First-principles data

cubic BN [F-43m], substitutional Fe on the B site (Fe_B), net charge +1 per defect, number density 1 x 10^20/cm^3, scattering by free charge carriers excluded by r2SCAN + T-matrix and Boltzmann transport (remark: this method missed its lab check on dopants that give free carriers; the defect's scattering is probably a little low) → phonon thermal conductivity at room temperature with mean free paths limited to 20 nm by boundary scattering 56.7 W m⁻¹ K⁻¹, phonon thermal conductivity at room temperature with mean free paths limited to 100 nm by boundary scattering 137 W m⁻¹ K⁻¹, phonon thermal conductivity at room temperature with mean free paths limited to 1000 nm by boundary scattering 237 W m⁻¹ K⁻¹
Al(CH3CH(CH2)CH3)(iPr-amd) adsorbed on Al/Ni-terminated NiAl(110), iPr-amd: N,N'-diisopropylacetamidinate by rev-vdW-DF2 → r_max(C–N), adsorbate-internal bonds 1.50 angstrom
gaseous WF3Cl3, name: trichlorotrifluorotungsten by ωB97M-V//ωB97X-D3(BJ) → weight of W-centered 5d orbitals in the relaxed anion's excess-electron orbital 62 %, weight of Cl-centered 3p orbitals in the relaxed anion's excess-electron orbital 27 %, weight of F-centered 2p orbitals in the relaxed anion's excess-electron orbital 7 %, fraction of the excess-electron orbital not spanned by the occupied free-atom shells at the anion equilibrium geometry 4 %, rms radius of the anion orbital holding the extra electron after geometry relaxation 1.7 angstrom
Si2H6 on amorphous Si3N4 bearing NH2 and NH at 4.3 and 4.3 per nm², respectively, 0.86 intact molecules per nm² by r2SCAN+rVV10 (remark: one small patch, and a learned potential made the glass; the surface is metastable, as it has a lower form; some Bader basins are ill defined) → Bader net charge on the adsorbed molecule or its fragments -0.02 e
α-cristobalite SiO2(101) with 4.9 single silanols per nm², etch step (*O)SiF3 + H2S(g) → *OH + SiF3(SH)(g) (H2S breaking the last Si-O back bond; once the site has reacted with 2 HF), 1.63 nm² cell by r2SCAN+rVV10 → highest occupied level of the slab relative to the vacuum level before reaction -8.26 eV, LUMO level of the slab before the etch step (E_vac = 0) -1.62 eV, μ⊥(TS) − μ⊥(initial surface) per cell, positive toward the vacuum -0.17 e Å
MFM capacitor at V = 0 (film: Pca21 Hf0.5Zr0.5O2 (001), both electrodes: Mo (110)), 8 cation planes thick, ordered alloy, bcc Mo strained to fit the film, abrupt single-domain model, polarization counted from cubic fluorite, with 1/2 O removed for each outermost cation at its top interface, polarized toward the top interface by PBEsol with a finer k-mesh on r2SCAN+rVV10 geometries (remark: the same calculation in HSE06 missed its lab check) → φBn at the interface where P points from the electrode into the film 1.36 eV, Schottky barrier for electrons ΦBn (P toward the contact) 0.79 eV, Φp (P pointing away from the interface) 2.68 eV, p-type Schottky barrier with polarisation pointing towards the interface 3.24 eV
vapor-phase conversion of MoBr4 and AlH3 into MoHBr3 and AlH2Br by exchange of ligands by transition-state theory with Eckart tunneling on ωB97M-V//ωB97X-D3(BJ) (remark: not checked against measurements; in ωB97M-V at 300 °C it's limited by collisions, so only an upper bound; part of the path wasn't followed, so the barrier may be higher; overstated, as the saddle lies below the reactants) → common logarithm of the limiting high-pressure reaction probability per collision at 100 °C 0.0, common logarithm of the limiting high-pressure reaction probability per collision at 200 °C 0.0, common logarithm of the limiting high-pressure reaction probability per collision at 300 °C 0.0, common logarithm of the limiting high-pressure reaction probability per collision at 400 °C -0.1
gas-phase reaction e + Si3H8 → SiH(SiH3)2 + H⁺ + 2e by CCSD(T)//ωB97X-D3(BJ) (remark: not checked against measurements) → thermochemical reaction threshold ΔE(0 K) 17.27 eV
bare TiN(100) versus amorphous SiO2 with 4.1 OH per nm², initial uptake of HfCl4 with no inhibitor, precursor at 10 Pa by transition-state theory on optB88-vdW//r2SCAN+rVV10 (no better than guessing on published processes) (remark: r2SCAN+rVV10 missed its lab check on sticking probabilities; first steps on ideal surfaces, not a film's selectivity; one patch of a glass that a learned potential made; the slab has a lower form; this approach missed its lab check on selectivity; uptake on TiN(100) may be too high) → log10(rate on TiN(100) / rate on SiO2) at 150 °C 0.0, log10(rate on TiN(100) / rate on SiO2) at 250 °C 0.0, log10(rate on TiN(100) / rate on SiO2) at 350 °C 0.1
an extra Au atom in hydrogenated amorphous silicon, with 10% H, charge 0, mean over cells' lowest sites by DFT (r2SCAN) (remark: not checked against measurements; a learned potential made the glass; charge or spin leaves the guest in some cells; the glass settled further in some cells) → solution energy with respect to elemental bulk Au -0.18 eV, insertion energy relative to an isolated Au atom -3.60 eV
La_Hf + V_O complex at the (100)-plane 180° domain wall in Pca2₁ orthorhombic Hf0.5Zr0.5O2, tetragonal mode changes sign, polar-layer registry maintained, [001] cation ordering in alternating layers, defect charge +1, coordinates (0, 0, 0) and (0.25, -0.25, 0.25) referred to the paraelectric parent cell, 3-fold coordinated oxygen position, one complex in 51 Å² of wall by HSE06 on r2SCAN+rVV10 geometries (remark: not checked against measurements; the defect changes its form as the wall passes; the defect's form is only metastable; uncorrected for its images' field, which can attract the wall) → magnitude of the defect energy difference between the two domains 0.009 eV
single H atom adsorbed on monolayer WSe2 by transition-state theory on rev-vdW-DF2 with r2SCAN+rVV10's prefactor (remark: the same calculation in r2SCAN+rVV10 missed its lab check on barriers) → single-path hopping rate in the most favorable direction at 25 °C 6.5e-09 s⁻¹, single-path hopping rate in the most favorable direction at 100 °C 0.00013 s⁻¹, single-path hopping rate in the most favorable direction at 250 °C 11 s⁻¹, single-path hopping rate in the most favorable direction at 400 °C 6300 s⁻¹
monoclinic ZrO2(-111), hydroxylated (4.5 bridging OH per nm²), reaction Ru(tmm)(CO)3 → Ru(tmm)(CO)2* + CO (Ru(tmm)(CO)3 = tricarbonyl(trimethylenemethane)ruthenium) at a full inhibitor layer of (dimethylamino)trimethylsilane (bound by SiMe3(NMe2) + H* → SiC3H9* + C2H7N; 3.0 per nm²), less one molecule per cell,, lateral cell area 1.33 nm², under 10 Pa of gas by transition-state theory on rev-vdW-DF2//r2SCAN+rVV10 (remark: not checked against measurements; an unconfirmed saddle; with estimated vibrations) → Arrhenius activation energy for reaction from the adsorbed state (250 °C) 2.04 eV, log10 of the rate constant from the adsorbed state in s⁻¹ at 250 °C -6.9, common logarithm of the rate coefficient for the reverse process (per second) at 250 °C 10.4, log10 of the reaction probability per surface collision at 250 °C -18.1
La-doped t-HfO2 (P42/nmc, 6.25% cation substitution, 1.56% of O sites vacant for charge compensation, dopants filling successive cation planes normal to the polar-phase c axis), supercell of Hf30La2O63, σij = 0 for all components by r2SCAN+rVV10 (remark: the tetragonal cell is distorted, and is tetragonal only on average) → effective CN of La 7.9, mean bond length around La 2.457 angstrom, effective CN of Hf 6.7, mean bond length around Hf 2.136 angstrom, effective CN of O 3.4, mean bond length around O 2.144 angstrom
dissociation of adsorbed SiH3I into SiH3* and I* on Si-terminated t-WSi2(112) (tetragonal) by rev-vdW-DF2 → breaking Si-I bond distance at the TS 2.62 angstrom, abs(ν_imag) at the TS, rigid slab 110 cm-1, net Bader charge of the adsorbate at the transition state 0.00 e, zero-point vibrational energy correction to the forward reaction barrier -0.02 eV
transition state in the aqueous cleavage of the Ge-Ge bond of GeH2(GeH3)-GeH3 (a cluster model of germanium) by HF with HCl, 3 further explicit waters, etchant at 1 mol/L, its parts already together, direct path with no adduct; at this point: Ge-F forms, Ge-Ge breaks and 2 H transfers by ωB97M-V/SMD//B3LYP-D4 → Wiberg bond order between the central Ge and the leaving Ge 0.43, charge of the central Ge in Knizia's intrinsic atomic orbital scheme 0.51 e, charge of the departing Ge atom in the intrinsic atomic orbital basis -0.02 e, Ge-F Wiberg bond order (forming bond) 0.33
melt-quenched amorphous InGaZnO4 (quench rate 3 K/ps), O atom (bonded to 3 In and 1 Zn at 1.99 to 2.36 Å), quenched sample no. 3, free of defects by r2SCAN with semicore states (remark: such values missed their lab check; a learned potential made the glass) → ¹⁷O quadrupolar coupling constant C_Q 3.18 MHz
wurtzite GaN [P63mc], Ga interstitial complexed with substitutional As on the N site (Ga_i–As_N), charge +1, atom: N with 4 Ga at 1.97 Å, 2.8 Å from the defect by HSE06 ΔSCF on r2SCAN geometries (remark: such values missed their lab check) → N 1s core-electron binding energy shift (ΔCEBE) relative to the pristine lattice 0.47 eV
hexagonal Ru [P63/mmc], C interstitial (C_i), in 1 bar CH4 + 1 bar H2, provided no compound precipitates by RPBE on rescaled r2SCAN geometries (remark: the same calculation in r2SCAN missed its lab check on heats of solution) → log₁₀ ceq (dissolved C atoms per host atom, T = 100 °C) -28.8, log₁₀ ceq (dissolved C atoms per host atom, T = 400 °C) -13.7, log₁₀ ceq (dissolved C atoms per host atom, T = 800 °C) -6.4
aqueous conversion of [Mn(OH)2(H2O)3] (distorted trigonal bipyramidal, sextet) to [Mn(OH)2(H2O)] (trigonal planar, sextet), balanced with H2O(l) by LC-ωPBE-D3(BJ)/SMD//B3LYP-D4 with no outer waters (remark: not checked against measurements) → standard Gibbs free energy change at 25 °C 12.8 kJ mol⁻¹
HCl on an AlN(0001) slab with NH2 on three out of four top Al atoms and NH3 on the others, coverage 1.00 per nm², reacted: split into Cl (unbound) and H (on N), 1 Cl-H bond opened by rev-vdW-DF2//r2SCAN+rVV10 (remark: not checked against measurements; the slab has an unscreened polarization field; other products may be lower) → reaction energy for chemisorption from the gas, with reaction at the surface (negative = exothermic) -1.09 eV
gas-phase reaction GaBr3 + H2S → GaBr2(SH) + HBr by PBE0-D3(BJ) (remark: not checked against measurements) → 298 K reaction enthalpy 26.9 kJ mol⁻¹, reaction entropy ΔSr (298 K, 1 bar) 7 J/(mol K)
amorphous indium gallium zinc oxide with an atomic ratio of In:Ga:Zn = 1:3:2, O atom (bonded to 1 In and 2 Ga at 1.85 to 2.23 Å), quenched sample no. 2, free of defects by LAK on r2SCAN geometries (remark: such values missed their lab check; a learned potential made the glass) → ¹⁷O quadrupolar coupling constant C_Q 4.50 MHz
gas-phase reaction [Li(NMe2)]2 → 2 Li(NMe2) by a collision-limit estimate on CCSD(T)//PBE0-D3(BJ) (remark: not checked against measurements) → log10 of the upper limit to the high-pressure-limit rate constant (s⁻¹) at 200 °C -7.1, log10 of the upper limit to the high-pressure-limit rate constant (s⁻¹) at 300 °C -2.6, log10 of the upper limit to the high-pressure-limit rate constant (s⁻¹) at 400 °C 0.5
Ca2Pd2Ge [Fdd2], r2SCAN structure, axes c < a < b by LAK + Boltzmann transport with a constant mean free path (remark: not checked against measurements) → transverse orbital magnetoresistance Δρ/ρ at Bλ = 100 T nm (averaged over three axes) 4.1 %, transverse orbital magnetoresistance Δρ/ρ at Bλ = 1000 T nm (averaged over three axes) 150 %, longitudinal orbital magnetoresistance Δρ/ρ at Bℓ = 100 T nm, averaged over three axes 1.6 %, longitudinal orbital magnetoresistance Δρ/ρ at Bℓ = 1000 T nm, averaged over three axes 18 %
gas-phase reaction TiCl3(NHtBu) → TiCl3(NH2) + Me2C=CH2 by CCSD(T)//PBE0-D3(BJ) (remark: not checked against measurements) → 298 K reaction enthalpy 89.9 kJ mol⁻¹
H-terminated Ge(111) (one H per surface Ge atom), etch step (*Ge)3GeH + CF2(g) → (*Ge)2GeH-CF2-*Ge (CF2 inserting into the Ge-Ge back bond), periodic slab with a lateral area of 1.25 nm² by r2SCAN+rVV10 (remark: this method missed its lab check on barriers) → reaction barrier measured from the adsorbed initial state 0.66 eV, E(TS) − E(separated reactants) 0.51 eV, activation energy of the reverse reaction 1.50 eV, overall activation energy (maximum energy increase from any state to any subsequent state) 0.66 eV
an isolated pair of neutral C and Se atoms, lowest electronic state found, relative to the separate atoms by scalar-relativistic MP2 (remark: not checked against measurements) → pair interaction energy at an interatomic distance of 0.4 Å 843.6 eV, pair interaction energy at an interatomic distance of 0.45 Å 602.6 eV, pair interaction energy at an interatomic distance of 0.5 Å 440.2 eV, pair interaction energy at an interatomic distance of 0.6 Å 250.5 eV, pair interaction energy at an interatomic distance of 0.7 Å 152.1 eV, pair interaction energy at an interatomic distance of 0.8 Å 93.74 eV
B–O bond cleavage in B(OH)2-OSi(OH)3 (a borosilicate glass cluster model) by H2SO4 in aqueous solution, extra explicit H2O: 3, etchant: 1 mol/L, preassociated, mechanism: associative by r2SCAN-D4/SMD//B3LYP-D4 (remark: this method missed its lab check) → G_rel of the reactant complex (RC) at 25 °C, with the infinitely separated reactants set to zero 12.7 kJ mol⁻¹, first transition-state Gibbs energy referenced to infinitely separated reactants (boron–oxygen bond formation and 2 hydrogen transfers, 25 °C) 49.6 kJ mol⁻¹, ΔG(INT1, adduct) at 25 °C relative to separated reactants 28.5 kJ mol⁻¹, ΔG(TS2, 2 H transfers) vs. separated reactants at 25 °C 40.5 kJ mol⁻¹, Gibbs energy ΔG of the 2nd intermediate (addition complex) relative to the infinitely separated reactants at 25 °C 41.4 kJ mol⁻¹, ΔG‡ for B-O bond cleavage via TS3 measured from the separated reactants at 25 °C 55.8 kJ mol⁻¹
c-In2O3, interstitial Au (Au_i) diffusion, path: the lowest for long-range travel, charge +1 by hybrid DFT (HSE06) (remark: not checked against measurements) → Em 0.95 eV, pressure derivative of the migration barrier, dE_m/dP 4.2 Å3, strain derivative of the migration barrier for biaxial strain in the (001) plane (tensile positive), minimum over orientations -106 meV/%, biaxial strain sensitivity of the activation energy for migration, (001) plane, tension positive, signed maximum over orientations 11 meV/%, smallest signed change in migration barrier per unit tensile strain over all orientations, uniaxial stress along [110] -82 meV/%, maximum strain derivative of the migration barrier over orientations, uniaxial stress along [110] (tensile strain positive) 50 meV/%
PF2/MoSi2(10-11) (hexagonal phase, Si termination) by rev-vdW-DF2 (remark: the surface itself rearranges) → net adsorbate charge (Bader partitioning of the electron density) -0.55 e, ΔWF on adsorption, 1.07 nm² per adsorbate 0.04 eV, highest-frequency harmonic mode of the adsorbate 772 cm-1
polar orthorhombic (Pca21) HfO2 with Y on 3.12% of the cation sites, Sc on 3.12% of the cation sites and compensating vacancies on 1.56% of the O sites, stress-free, one quasi-random Hf30YScO63 cell by DFT (r2SCAN) (remark: not checked against measurements) → orientationally averaged ε∞ 4.65